Relaxed structures from a DFT study of interstitial Fe in Al2O3 (R-3c)

They can include metastable forms and reference structures, such as a clean host or a free molecule. Learned potentials proposed many of the starting structures, and made any amorphous part.

A periodic cell (Al76FeO114, charge +3, net moment 1 μB), relaxed in HSE06:
191
Lattice="4.7529 10.9763 -4.3267 7.1293 -9.6043 -4.3267 -11.8822 -1.372 -4.3267" pbc="T T T"
O -0.733 -1.49 -11.894
O 1.642 0.141 -11.898
O -0.926 1.365 -11.896
Al -0.012 -0.006 -11.049
Al 0.011 -2.737 -10.586
Al -2.382 1.375 -10.575
Al 2.402 1.318 -10.529
O 0.738 1.285 -9.754
O -1.633 -5.497 -9.713
O -3.803 -4.124 -9.732
O 0.925 -4.108 -9.739
O -1.643 -2.885 -9.736
O 3.102 -2.861 -9.73
O -4.017 -1.263 -9.738
O 0.731 -1.253 -9.74
O 5.48 -1.262 -9.736
O -1.447 0.004 -9.74
O 3.306 -0.021 -9.729
O -4.023 1.259 -9.742
O 5.473 1.26 -9.746
O 3.087 2.825 -9.677
O -1.647 2.862 -9.746
O -3.835 4.117 -9.736
O 0.899 4.147 -9.674
O -1.672 5.379 -9.729
Al 0.091 -5.464 -8.901
Al -4.821 -5.419 -8.896
Al 2.376 -1.384 -8.884
Al 7.125 -1.363 -8.902
Al -2.374 -1.347 -8.899
Al -4.744 2.743 -8.902
Al -0.023 2.735 -8.874
Al 4.771 2.73 -8.874
Al -2.388 6.866 -8.884
Fe -2.377 -6.86 -8.654
Al -4.845 -8.256 -8.407
Al 2.399 -4.106 -8.409
Al -2.353 -4.025 -8.404
Al -4.743 -0.005 -8.424
Al 0.004 -0.007 -8.41
Al 4.756 -0.009 -8.406
Al 9.505 0.013 -8.424
Al -2.387 4.118 -8.405
Al -4.756 8.208 -8.409
Al 2.376 4.117 -8.238
O -0.952 -9.596 -7.576
O -3.121 -8.223 -7.595
O -0.828 -6.826 -7.597
O -5.458 -6.727 -7.575
O -3.19 -5.525 -7.59
O 1.432 -5.509 -7.57
O -0.72 -4.26 -7.575
O -5.455 -4.235 -7.57
O 4.033 -4.233 -7.568
O -3.109 -2.623 -7.568
O 1.649 -2.642 -7.569
O 6.408 -2.631 -7.561
O -5.678 -1.365 -7.568
O -0.922 -1.384 -7.585
O 3.831 -1.376 -7.566
O 8.575 -1.35 -7.579
O -3.1 -0.115 -7.578
O 1.651 -0.118 -7.578
O 6.401 -0.109 -7.571
O -5.459 1.481 -7.579
O -0.728 1.477 -7.578
O 4.034 1.479 -7.572
O 8.779 1.49 -7.578
O -3.296 2.744 -7.571
O 6.213 2.748 -7.578
O -5.484 3.999 -7.561
O -0.738 3.999 -7.571
O 8.789 4.01 -7.585
O -7.869 5.575 -7.554
O -3.108 5.602 -7.566
O -5.683 6.857 -7.568
O -0.929 6.862 -7.577
O -3.113 8.124 -7.569
O 1.446 2.732 -7.545
O 4.039 4.004 -7.545
O 1.642 5.614 -7.545
Al 9.479 -2.69 -6.779
Al -7.072 1.366 -6.778
Al -7.146 -6.86 -6.725
Al 2.387 -6.867 -6.722
Al -4.754 -2.729 -6.721
Al 0.008 -2.729 -6.725
Al 4.753 -2.738 -6.732
Al 2.384 1.349 -6.735
Al -2.38 1.366 -6.738
Al 7.136 1.373 -6.738
Al -4.749 5.486 -6.732
Al -0.025 5.493 -6.735
Al 4.769 5.507 -6.735
Al -2.369 9.59 -6.725
Al -2.38 -6.856 -6.385
Al 4.741 -5.481 -6.259
Al -7.13 -1.386 -6.26
Al 7.12 -1.357 -6.256
Al -4.737 2.744 -6.256
Al 2.375 -9.61 -6.249
Al -4.811 -5.481 -6.203
Al 0.034 -5.438 -6.2
Al -2.372 -1.369 -6.249
Al 2.38 -1.377 -6.243
Al -0.017 2.726 -6.246
Al 4.777 2.74 -6.246
Al -2.384 6.86 -6.243
Al 2.368 6.884 -6.246
Al 7.131 6.867 -6.243
O 3.096 -8.115 -5.413
O 0.893 -6.863 -5.427
O 5.696 -6.839 -5.411
O 3.095 -5.599 -5.413
O 7.956 -5.522 -5.384
O -8.783 -4.001 -5.403
O -4.011 -4.024 -5.425
O 0.741 -3.985 -5.401
O 5.471 -4.004 -5.412
O -6.205 -2.751 -5.413
O -1.451 -2.749 -5.42
O 3.303 -2.742 -5.403
O -8.774 -1.493 -5.413
O -4.026 -1.493 -5.413
O 0.729 -1.482 -5.41
O 5.49 -1.49 -5.396
O -6.428 0.119 -5.411
O -1.653 0.11 -5.416
O 3.109 0.109 -5.404
O -8.694 1.41 -5.391
O -3.84 1.367 -5.412
O 0.92 1.361 -5.41
O 5.68 1.371 -5.404
O -6.425 2.611 -5.406
O -1.654 2.627 -5.403
O 3.11 2.619 -5.436
O -4.037 4.223 -5.396
O 0.712 4.229 -5.436
O 5.489 4.234 -5.41
O -1.462 5.485 -5.403
O 3.305 5.501 -5.436
O 0.718 6.754 -5.409
O 5.48 6.756 -5.403
O 3.101 8.351 -5.403
O 0.92 9.609 -5.415
O -1.614 -5.596 -5.348
Al 2.376 4.116 -4.743
Al 4.729 -8.241 -4.572
Al 2.387 -4.109 -4.556
Al -9.531 -0.09 -4.577
Al -4.733 -0.015 -4.572
Al -0.007 -0.008 -4.576
Al 4.761 0.001 -4.572
Al -2.381 4.109 -4.572
Al 4.747 8.24 -4.572
Al -2.375 -4.091 -4.546
Al 2.38 -6.852 -4.083
Al -4.763 -2.744 -4.082
Al 0.005 -2.736 -4.078
Al 4.732 -2.728 -4.082
Al -7.063 1.303 -4.085
Al 2.373 1.348 -4.108
Al -2.388 1.366 -4.098
Al -0.019 5.503 -4.107
Al 4.775 5.498 -4.107
O 1.652 -5.371 -3.251
O -3.111 -2.852 -3.25
O -5.491 -1.254 -3.258
O -3.304 -0.001 -3.251
O -0.743 1.242 -3.253
O 1.612 2.853 -3.307
O 3.852 4.086 -3.307
O 1.664 5.408 -3.304
O -0.922 -4.105 -3.244
O 3.838 -4.11 -3.243
O 1.651 -2.853 -3.239
O -0.73 -1.261 -3.245
O 4.025 -1.251 -3.242
O 1.45 0.006 -3.235
O -5.473 1.261 -3.243
O 4.009 1.281 -3.229
O -3.096 2.856 -3.241
O -0.895 4.12 -3.227
Al -0.035 2.695 -2.455
Al -2.382 -1.366 -2.411
Al 2.371 -1.374 -2.405
Al 2.379 4.113 -2.269
Al -0.009 -0.014 -1.93
O 0.921 -1.359 -1.069
O -1.651 -0.102 -1.085
O 0.718 1.517 -1.08

A periodic cell (Al76FeO114, charge +2), relaxed in HSE06:
191
Lattice="4.7529 10.9763 -4.3267 7.1293 -9.6043 -4.3267 -11.8822 -1.372 -4.3267" pbc="T T T"
O -0.731 -1.489 -11.896
O 1.644 0.124 -11.899
O -0.928 1.364 -11.897
Al -0.009 -0.005 -11.052
Al 0.008 -2.739 -10.582
Al 2.389 1.337 -10.553
Al -2.381 1.374 -10.576
O -1.628 -5.431 -9.731
O -3.814 -4.122 -9.735
O 0.927 -4.108 -9.737
O -1.645 -2.868 -9.734
O 3.104 -2.858 -9.731
O -4.021 -1.262 -9.737
O 0.73 -1.255 -9.738
O 5.48 -1.261 -9.735
O -1.451 0.004 -9.738
O 3.301 -0.012 -9.732
O -4.024 1.259 -9.739
O 0.733 1.275 -9.745
O 5.476 1.26 -9.742
O 3.091 2.832 -9.683
O -1.648 2.859 -9.742
O -3.833 4.117 -9.735
O 0.906 4.139 -9.683
O -1.662 5.378 -9.732
Al 0.066 -5.468 -8.899
Al -4.804 -5.441 -8.899
Al -2.376 -1.353 -8.897
Al 2.377 -1.379 -8.888
Al 7.126 -1.366 -8.898
Al -4.747 2.743 -8.898
Al -0.019 2.735 -8.878
Al 4.769 2.733 -8.878
Al -2.383 6.863 -8.888
Fe -2.377 -6.86 -8.654
Al -4.82 -8.252 -8.408
Al 2.393 -4.108 -8.41
Al -2.361 -4.049 -8.408
Al -4.747 -0.003 -8.419
Al 0.003 -0.006 -8.411
Al 4.755 -0.006 -8.409
Al 9.505 0.007 -8.419
Al -2.384 4.117 -8.409
Al -4.755 8.213 -8.41
Al 2.376 4.116 -8.269
O -0.94 -9.599 -7.572
O -3.127 -8.289 -7.576
O -0.765 -6.795 -7.576
O -5.467 -6.735 -7.572
O -3.24 -5.497 -7.576
O 1.446 -5.498 -7.573
O -5.469 -4.231 -7.573
O -0.723 -4.247 -7.572
O 4.03 -4.231 -7.569
O -3.108 -2.623 -7.57
O 1.649 -2.637 -7.57
O 6.405 -2.632 -7.565
O -5.678 -1.367 -7.569
O -0.922 -1.379 -7.579
O 3.831 -1.374 -7.568
O 8.58 -1.361 -7.575
O -3.102 -0.112 -7.575
O 1.65 -0.116 -7.575
O 6.401 -0.111 -7.571
O -5.469 1.482 -7.575
O -0.729 1.479 -7.574
O 4.033 1.48 -7.571
O 8.777 1.486 -7.576
O -3.297 2.744 -7.571
O 6.212 2.746 -7.575
O -5.483 4.001 -7.565
O -0.736 4 -7.571
O 8.784 4.008 -7.579
O -7.864 5.585 -7.562
O -3.106 5.601 -7.568
O -5.68 6.857 -7.569
O -0.927 6.861 -7.575
O -3.11 8.122 -7.57
O 1.448 2.734 -7.548
O 4.037 4.004 -7.548
O 1.643 5.61 -7.548
Al 9.492 -2.709 -6.755
Al -7.093 1.366 -6.754
Al -7.14 -6.86 -6.726
Al 2.385 -6.865 -6.725
Al -4.754 -2.734 -6.725
Al 0.005 -2.735 -6.726
Al 4.752 -2.74 -6.731
Al -2.38 1.368 -6.734
Al 2.383 1.352 -6.734
Al 7.134 1.371 -6.734
Al -4.749 5.486 -6.731
Al -0.021 5.492 -6.734
Al 4.766 5.504 -6.734
Al -2.372 9.595 -6.726
Al -2.377 -6.86 -6.433
Al 4.743 -5.484 -6.256
Al -7.13 -1.382 -6.255
Al 7.124 -1.363 -6.254
Al -4.743 2.744 -6.254
Al 2.377 -9.609 -6.249
Al -4.791 -5.482 -6.226
Al 0.024 -5.459 -6.226
Al -2.373 -1.369 -6.249
Al 2.378 -1.377 -6.246
Al -0.014 2.728 -6.246
Al 4.773 2.74 -6.246
Al -2.382 6.861 -6.246
Al 2.369 6.88 -6.246
Al 7.132 6.864 -6.246
O 3.098 -8.118 -5.411
O 0.904 -6.862 -5.419
O 5.682 -6.851 -5.408
O -1.623 -5.599 -5.356
O 3.098 -5.6 -5.411
O 7.893 -5.554 -5.405
O -8.781 -4.004 -5.405
O -4.016 -4.018 -5.418
O 0.735 -3.995 -5.405
O 5.47 -4.003 -5.41
O -6.206 -2.749 -5.411
O -1.454 -2.747 -5.415
O 3.299 -2.743 -5.405
O -8.775 -1.493 -5.41
O -4.025 -1.49 -5.411
O 0.728 -1.483 -5.409
O 5.486 -1.487 -5.401
O -6.415 0.115 -5.408
O -1.651 0.111 -5.412
O 3.107 0.109 -5.406
O -8.644 1.381 -5.405
O -3.836 1.369 -5.41
O 0.921 1.363 -5.409
O 5.678 1.371 -5.405
O -6.416 2.619 -5.408
O -1.653 2.629 -5.404
O 3.109 2.622 -5.432
O -4.032 4.225 -5.401
O 0.715 4.229 -5.431
O 5.487 4.233 -5.409
O -1.461 5.486 -5.405
O 3.304 5.498 -5.432
O 0.719 6.753 -5.409
O 5.481 6.754 -5.406
O 3.102 8.349 -5.405
O 0.921 9.606 -5.412
Al 2.376 4.116 -4.711
Al 4.735 -8.241 -4.57
Al -2.376 -4.096 -4.551
Al 2.381 -4.112 -4.561
Al -9.523 -0.068 -4.572
Al -4.737 -0.011 -4.57
Al -0.005 -0.005 -4.571
Al 4.759 0 -4.569
Al -2.38 4.111 -4.569
Al 4.749 8.238 -4.569
Al 2.379 -6.855 -4.084
Al -4.76 -2.744 -4.084
Al 0.004 -2.739 -4.082
Al 4.736 -2.733 -4.083
Al -7.079 1.324 -4.081
Al -2.382 1.368 -4.092
Al 2.374 1.352 -4.102
Al -0.017 5.499 -4.102
Al 4.77 5.497 -4.102
O -5.487 -1.257 -3.252
O 1.621 2.855 -3.297
O 3.845 4.094 -3.297
O 1.661 5.4 -3.297
O 1.652 -5.373 -3.249
O -0.922 -4.107 -3.244
O 3.835 -4.113 -3.244
O -3.109 -2.853 -3.248
O 1.65 -2.855 -3.241
O -0.729 -1.261 -3.245
O 4.024 -1.254 -3.243
O -3.3 -0.001 -3.248
O 1.452 0.003 -3.238
O -5.471 1.259 -3.243
O -0.736 1.251 -3.248
O 4.015 1.273 -3.235
O -3.099 2.856 -3.242
O -0.906 4.118 -3.235
Al -2.379 -1.367 -2.407
Al 2.372 -1.375 -2.404
Al -0.025 2.715 -2.428
Al 2.376 4.116 -2.22
Al -0.006 -0.009 -1.927
O 0.921 -1.365 -1.074
O -1.65 -0.107 -1.083
O 0.722 1.502 -1.081

A periodic cell (Al76FeO114, charge +1, net moment 3 μB), relaxed in HSE06:
191
Lattice="4.7529 10.9763 -4.3267 7.1293 -9.6043 -4.3267 -11.8822 -1.372 -4.3267" pbc="T T T"
O -0.724 -1.485 -11.899
O 1.644 0.116 -11.898
O -0.915 1.376 -11.894
Al -0.001 -0.001 -11.057
Al -0.001 -2.745 -10.578
Al -2.356 1.381 -10.574
Al 2.364 1.381 -10.587
O 5.507 -1.263 -9.788
O 3.291 -0.018 -9.784
O 5.472 1.281 -9.786
O -1.643 -5.38 -9.739
O -3.817 -4.134 -9.735
O 0.92 -4.115 -9.735
O -1.648 -2.858 -9.737
O 3.102 -2.859 -9.744
O -4.032 -1.255 -9.738
O 0.723 -1.261 -9.735
O -1.453 0 -9.734
O -4.009 1.268 -9.736
O 0.731 1.26 -9.728
O -1.644 2.86 -9.733
O 3.102 2.859 -9.743
O -3.829 4.117 -9.735
O 0.921 4.118 -9.735
O -1.649 5.374 -9.737
Al -4.748 -5.497 -8.89
Al -0.001 -5.485 -8.894
Al -2.372 -1.374 -8.895
Al 2.356 -1.388 -8.905
Al 7.161 -1.383 -8.909
Al 0 2.748 -8.892
Al -4.747 2.752 -8.89
Al 4.748 2.771 -8.906
Al -2.382 6.843 -8.897
Al 4.766 -0.003 -8.679
Al -4.755 -8.231 -8.412
Al -2.376 -4.119 -8.415
Al 2.37 -4.123 -8.417
Al -4.733 0.016 -8.402
Al -0.005 0.002 -8.413
Al 9.518 0 -8.418
Al -2.376 4.113 -8.413
Al 2.371 4.126 -8.418
Al -4.77 8.228 -8.41
O -0.926 -9.595 -7.593
O -3.106 -8.341 -7.572
O -5.482 -6.749 -7.572
O -0.727 -6.745 -7.57
O -3.298 -5.489 -7.572
O 1.452 -5.489 -7.572
O -5.479 -4.231 -7.564
O -0.733 -4.231 -7.574
O 4.018 -4.247 -7.574
O -3.108 -2.632 -7.579
O 1.632 -2.64 -7.571
O 6.405 -2.624 -7.573
O -0.924 -1.372 -7.573
O 3.82 -1.442 -7.625
O 8.605 -1.385 -7.574
O -3.1 -0.111 -7.572
O 1.656 -0.116 -7.569
O 6.48 -0.085 -7.634
O -5.479 1.487 -7.563
O -0.728 1.486 -7.57
O 3.965 1.525 -7.619
O 8.801 1.488 -7.574
O -3.297 2.744 -7.572
O 6.197 2.741 -7.572
O 1.44 2.762 -7.572
O -5.479 4.005 -7.572
O -0.734 4.009 -7.568
O 4.026 4.022 -7.572
O 8.779 4.003 -7.57
O -7.849 5.597 -7.574
O -3.106 5.597 -7.573
O 1.649 5.603 -7.573
O -5.676 6.859 -7.57
O -0.922 6.853 -7.574
O -3.108 8.112 -7.594
O -5.668 -1.353 -7.524
Al -2.377 9.604 -6.852
Al -7.129 -6.863 -6.728
Al -2.377 -6.855 -6.732
Al 2.375 -6.858 -6.732
Al -4.741 -2.753 -6.72
Al -0.021 -2.753 -6.733
Al 4.761 -2.804 -6.735
Al 9.528 -2.759 -6.733
Al -7.128 1.39 -6.718
Al -2.376 1.373 -6.729
Al 2.317 1.401 -6.727
Al 7.177 1.406 -6.738
Al -4.757 5.486 -6.732
Al 0.003 5.489 -6.732
Al 4.755 5.511 -6.733
Fe 4.753 0 -6.49
Al 2.393 -9.597 -6.264
Al -0.001 -5.485 -6.252
Al 7.189 -1.401 -6.254
Al -2.378 6.843 -6.263
Al 2.38 6.859 -6.253
Al -4.753 -5.493 -6.248
Al 4.75 -5.51 -6.247
Al -2.376 -1.37 -6.25
Al 2.328 -1.406 -6.242
Al -9.509 2.744 -6.248
Al -4.749 2.747 -6.249
Al -0.022 2.759 -6.247
Al 4.745 2.805 -6.246
Al 7.131 6.858 -6.249
Al -7.13 -1.372 -6.128
O 3.103 -8.122 -5.403
O 0.923 -6.854 -5.41
O 5.674 -6.866 -5.406
O -1.648 -5.599 -5.409
O 3.103 -5.601 -5.407
O 7.856 -5.602 -5.407
O -8.785 -4.007 -5.408
O -4.024 -4.007 -5.408
O 0.727 -4.003 -5.41
O 5.48 -4.021 -5.409
O -6.203 -2.752 -5.387
O -1.462 -2.747 -5.413
O 3.308 -2.741 -5.408
O -8.788 -1.484 -5.386
O -4.021 -1.487 -5.409
O 0.705 -1.488 -5.406
O 5.541 -1.524 -5.361
O -6.398 0.121 -5.387
O -1.653 0.114 -5.409
O -8.585 1.379 -5.407
O -3.83 1.374 -5.41
O 0.9 1.385 -5.406
O 5.685 1.442 -5.356
O -6.4 2.636 -5.407
O -1.657 2.636 -5.406
O 3.1 2.624 -5.407
O -4.027 4.228 -5.408
O 0.726 4.23 -5.407
O 5.488 4.247 -5.407
O -1.456 5.491 -5.403
O 3.3 5.488 -5.411
O 0.733 6.743 -5.411
O 5.481 6.755 -5.413
O 3.106 8.343 -5.41
O 0.929 9.604 -5.421
O 3.025 0.085 -5.347
Al 4.756 -8.234 -4.565
Al -2.374 -4.117 -4.569
Al 2.372 -4.119 -4.566
Al -9.518 0.013 -4.569
Al -4.736 0.004 -4.57
Al -0.013 0.001 -4.562
Al -2.381 4.115 -4.566
Al 2.375 4.123 -4.566
Al 4.752 8.23 -4.568
Al 4.739 0.003 -4.302
Al 2.38 -6.857 -4.087
Al -4.741 -2.757 -4.085
Al 4.757 -2.771 -4.074
Al -0.004 -2.742 -4.088
Al -7.124 1.39 -4.084
Al -2.375 1.375 -4.086
Al 2.345 1.383 -4.071
Al 0.001 5.482 -4.088
Al 4.757 5.489 -4.088
O 1.65 -2.854 -3.251
O -5.471 -1.259 -3.268
O 3.833 4.114 -3.251
O 1.65 -5.375 -3.246
O -0.922 -4.11 -3.248
O 3.83 -4.121 -3.244
O -3.102 -2.858 -3.245
O -0.73 -1.26 -3.246
O 4.033 -1.28 -3.195
O -3.294 0.001 -3.247
O 1.447 0.001 -3.233
O -5.475 1.264 -3.246
O -0.73 1.262 -3.244
O 3.998 1.263 -3.193
O -3.105 2.85 -3.241
O 1.643 2.862 -3.242
O -0.924 4.116 -3.243
O 1.65 5.375 -3.247
Al -2.372 -1.374 -2.406
Al 2.359 -1.379 -2.39
Al -0.004 2.745 -2.4
Al -0.005 0.003 -1.921
O 0.917 -1.372 -1.08
O -1.647 -0.112 -1.081
O 0.725 1.486 -1.082

A periodic cell (Al76FeO114, charge +3, net moment 1 μB), relaxed in DD-r2SCAN (32.2% exact exchange):
191
Lattice="4.7188 10.8976 -4.2966 7.0782 -9.5354 -4.2966 -11.797 -1.3622 -4.2966" pbc="T T T"
O -0.728 -1.48 -11.811
O 1.63 0.139 -11.816
O -0.919 1.353 -11.811
Al -0.012 -0.008 -10.97
Al 0.011 -2.717 -10.513
Al 2.382 1.311 -10.457
Al -2.365 1.364 -10.502
O -1.621 -5.459 -9.652
O -3.776 -4.098 -9.662
O 0.918 -4.078 -9.671
O -1.631 -2.864 -9.667
O 3.081 -2.84 -9.662
O -3.988 -1.256 -9.669
O 5.441 -1.254 -9.668
O 0.727 -1.245 -9.672
O -1.438 0.003 -9.671
O 3.281 -0.02 -9.662
O -3.993 1.25 -9.673
O 0.732 1.275 -9.684
O 5.434 1.251 -9.678
O -1.634 2.84 -9.678
O -3.807 4.087 -9.668
O -1.658 5.341 -9.662
O 3.066 2.803 -9.606
O 0.893 4.117 -9.604
Al -4.789 -5.384 -8.837
Al 0.09 -5.421 -8.839
Al 2.359 -1.374 -8.821
Al 7.074 -1.353 -8.838
Al -2.357 -1.338 -8.836
Al -4.71 2.723 -8.839
Al -0.023 2.714 -8.81
Al 4.737 2.709 -8.81
Al -2.37 6.816 -8.821
Fe -2.36 -6.811 -8.593
Al 2.382 -4.077 -8.35
Al -4.709 -0.006 -8.365
Al 0.004 -0.008 -8.351
Al 9.436 0.011 -8.365
Al -4.722 8.148 -8.35
Al -4.81 -8.201 -8.347
Al -2.338 -3.995 -8.345
Al 4.722 -0.009 -8.348
Al -2.37 4.088 -8.348
Al 2.359 4.086 -8.181
O -0.944 -9.524 -7.524
O -3.099 -8.164 -7.534
O -0.821 -6.775 -7.537
O -5.418 -6.681 -7.523
O -3.164 -5.492 -7.533
O 1.422 -5.469 -7.518
O -5.415 -4.206 -7.518
O -0.717 -4.23 -7.523
O 4.003 -4.202 -7.515
O -3.088 -2.605 -7.515
O 1.637 -2.624 -7.517
O 6.362 -2.614 -7.508
O -5.637 -1.356 -7.514
O -0.915 -1.375 -7.531
O 3.805 -1.367 -7.513
O 8.515 -1.343 -7.524
O -3.079 -0.114 -7.524
O 1.638 -0.117 -7.524
O 6.355 -0.109 -7.518
O -5.421 1.47 -7.524
O -0.724 1.465 -7.524
O 4.005 1.466 -7.518
O 8.715 1.477 -7.524
O -3.272 2.723 -7.518
O 1.436 2.712 -7.491
O 6.17 2.727 -7.524
O -5.445 3.97 -7.508
O -0.733 3.971 -7.517
O 4.01 3.975 -7.491
O 8.725 3.981 -7.531
O -7.811 5.535 -7.502
O -3.086 5.561 -7.513
O 1.63 5.573 -7.491
O -5.641 6.807 -7.515
O -0.921 6.812 -7.524
O -3.091 8.067 -7.517
Al -7.094 -6.811 -6.677
Al 2.371 -6.818 -6.673
Al -4.72 -2.711 -6.673
Al 0.007 -2.711 -6.677
Al 4.718 -2.719 -6.685
Al 9.414 -2.673 -6.729
Al 2.367 1.338 -6.687
Al -7.024 1.355 -6.728
Al -2.363 1.356 -6.689
Al 7.084 1.362 -6.689
Al -4.714 5.446 -6.685
Al -0.025 5.454 -6.687
Al 4.735 5.467 -6.687
Al -2.352 9.522 -6.677
Al -2.362 -6.809 -6.335
Al 2.359 -9.541 -6.205
Al -4.774 -5.443 -6.161
Al 0.032 -5.403 -6.159
Al 4.706 -5.443 -6.216
Al -7.078 -1.376 -6.216
Al -2.355 -1.359 -6.205
Al 2.363 -1.368 -6.201
Al 7.07 -1.349 -6.212
Al -4.704 2.724 -6.213
Al -0.017 2.705 -6.202
Al 4.743 2.719 -6.203
Al -2.367 6.81 -6.2
Al 2.351 6.834 -6.202
Al 7.081 6.817 -6.2
O 3.074 -8.058 -5.374
O 0.888 -6.815 -5.387
O 5.655 -6.792 -5.371
O 3.073 -5.559 -5.375
O 7.898 -5.486 -5.353
O -8.719 -3.973 -5.365
O -3.981 -3.996 -5.387
O 0.735 -3.959 -5.365
O 5.431 -3.977 -5.374
O -6.161 -2.732 -5.375
O -1.442 -2.73 -5.382
O 3.278 -2.723 -5.365
O -8.71 -1.482 -5.375
O -3.997 -1.482 -5.374
O 0.724 -1.472 -5.371
O 5.451 -1.48 -5.358
O -6.383 0.119 -5.371
O -1.64 0.108 -5.376
O 3.087 0.106 -5.366
O -8.634 1.404 -5.356
O -3.813 1.357 -5.373
O 0.913 1.35 -5.372
O 5.639 1.36 -5.365
O -6.38 2.594 -5.366
O -1.642 2.608 -5.365
O 3.088 2.6 -5.398
O -4.008 4.191 -5.358
O 0.707 4.198 -5.398
O 5.451 4.202 -5.372
O -1.452 5.446 -5.366
O 3.281 5.461 -5.398
O 0.713 6.706 -5.371
O 5.442 6.707 -5.366
O 3.079 8.29 -5.365
O 0.913 9.539 -5.376
O -1.602 -5.557 -5.308
Al 2.359 4.086 -4.709
Al 4.695 -8.183 -4.539
Al -2.357 -4.062 -4.513
Al 2.369 -4.081 -4.525
Al -9.46 -0.092 -4.544
Al -4.699 -0.016 -4.539
Al -0.007 -0.008 -4.542
Al 4.727 0 -4.539
Al -2.364 4.079 -4.539
Al 4.714 8.18 -4.539
Al 2.363 -6.804 -4.054
Al -4.728 -2.725 -4.054
Al 0.006 -2.717 -4.051
Al 4.698 -2.709 -4.054
Al -7.009 1.296 -4.053
Al 2.356 1.337 -4.08
Al -2.37 1.356 -4.068
Al -0.02 5.463 -4.08
Al 4.741 5.458 -4.08
O 1.601 2.831 -3.285
O 3.825 4.056 -3.286
O 1.652 5.369 -3.284
O 1.641 -5.334 -3.228
O -0.914 -4.075 -3.221
O 3.812 -4.082 -3.22
O -3.088 -2.831 -3.227
O 1.639 -2.833 -3.216
O -0.725 -1.253 -3.221
O -5.452 -1.245 -3.235
O 3.996 -1.243 -3.219
O -3.279 -0.002 -3.227
O 1.441 0.005 -3.211
O -0.736 1.234 -3.228
O -5.432 1.252 -3.218
O 3.98 1.271 -3.206
O -3.074 2.834 -3.217
O -0.889 4.09 -3.205
Al -2.364 -1.357 -2.392
Al 2.354 -1.366 -2.388
Al -0.033 2.678 -2.433
Al 2.361 4.084 -2.258
Al -0.009 -0.014 -1.916
O 0.914 -1.35 -1.061
O -1.638 -0.101 -1.076
O 0.716 1.505 -1.07
